{"formula": "ordered MgSe1.5S0.5", "sg": "Pm", "xc": "r²SCAN+D4", "remark": "doubtful: it includes the strain energy of another functional's geometry", "ΔE_mix vs. R-3m MgSe2 and R-3m MgS2 [meV/atom]": 14.71}
{"formula": "ordered MgSe0.5S1.5", "sg": "Pm", "xc": "HSE06", "ΔE_mix vs. R-3m MgSe2 and R-3m MgS2 [meV/atom]": 15.10}